r²SCAN+rVV10 predicts that cubic TlBH$_4$ (thallous borohydride) (F$\bar{4}$3m) has an energy of formation of -0.07 eV per atom.
r²SCAN+U+rVV10 gives triclinic Cu$_3$(BO$_3$)$_2$ (tricopper diborate) (P$\bar{1}$) an energy of formation of -1.57 eV per atom.
r²SCAN+rVV10 predicts that monoclinic AgAuSe$_2$ (C2/m) has an energy of formation of -0.11 eV per atom.
r2SCAN meta-GGA predicts that hexagonal Ag$_3$Mg$_2$AsO$_6$ (P6$_3$/mcm) has an energy of formation of -1.55 eV per atom.
r2SCAN meta-GGA gives trigonal LiBaBeO(BO$_3$) (P31c) an energy of formation of -2.82 eV per atom.
r2SCAN meta-GGA predicts that triclinic Mo$_4$Cr$_4$Tc$_4$Si$_{23}$ (P1) has an energy of formation of -0.39 eV per atom.
HSE06 hybrid DFT gives cubic Na$_3$AgO (Pm$\bar{3}$m) an energy of formation of -0.62 eV per atom.
r²SCAN+rVV10 gives rhombohedral CsPt$_2$Se$_3$ (R$\bar{3}$m) an energy of formation of -0.76 eV per atom.
r2SCAN meta-GGA predicts that orthorhombic AlOF (aluminum fluoride oxide) (Pnma) has an energy of formation of -3.52 eV per atom.
r2SCAN meta-GGA predicts that orthorhombic CaRhAl (Pnma) has an energy of formation of -0.70 eV per atom.
r²SCAN+rVV10 predicts that indium orthovanadate-I has an energy of formation of -2.29 eV per atom.
r²SCAN+U gives monoclinic NaSr$_7$Cu$_4$(AsO$_4$)$_7$(SO$_4$) (Pm) an energy of formation of -2.07 eV per atom.
r²SCAN+rVV10 gives tetragonal MgTiPt$_2$Sb$_2$ (I$\bar{4}$2d) an energy of formation of -0.89 eV per atom.
r²SCAN+rVV10 gives rhombohedral (CO$_2$)$_5$(BCl$_3$) (R3) an energy of formation of -1.31 eV per atom.
r2SCAN meta-GGA gives rhombohedral Li$_3$SrMnN$_3$ (R$\bar{3}$) an energy of formation of -0.76 eV per atom.
r2SCAN meta-GGA gives cubic AcPt$_3$ (Pm$\bar{3}$m) an energy of formation of -0.75 eV per atom.
r2SCAN meta-GGA gives rhombohedral Sc$_2$MgN (R$\bar{3}$m) an energy of formation of -1.07 eV per atom.
r2SCAN meta-GGA predicts that tetragonal CuMg$_4$Zn$_{12}$Be$_2$AlTe$_{20}$ (I$\bar{4}$) has an energy of formation of -0.62 eV per atom.
r²SCAN+rVV10 gives monoclinic GaCH$_3$Te (C2) an energy of formation of -0.28 eV per atom.
r2SCAN meta-GGA predicts that monoclinic Cu$_2$CdGe$_3$S$_8$ (P2) has an energy of formation of -0.43 eV per atom.
HSE06 hybrid DFT gives Bi2Si4O11 (P42/m) an energy of formation of -2.38 eV per atom.
r²SCAN+U gives monoclinic Mg$_5$MnO$_6$ (C2/m) an energy of formation of -2.85 eV per atom.
r²SCAN+D4 predicts that rhombohedral Li$_{14}$Pt$_5$B$_{10}$C$_{10}$ (R$\bar{3}$m) has an energy of formation of -0.48 eV per atom.
r²SCAN+rVV10 predicts that tetragonal KIr$_2$Sb$_2$ (I4/mmm) has an energy of formation of -0.32 eV per atom.